Calculated properties

[rigid-ion Morse (force field)] SrFe2ZrO6 (#123) (remark: without LO-TO splitting): ω_max(Γ) = 885 cm^-1
[PET-MAD-S 1.6 (machine-learned potential)] Sc2Ti2BiSb (#107) (remark: without LO-TO splitting): ω_max(Γ) = 235 cm^-1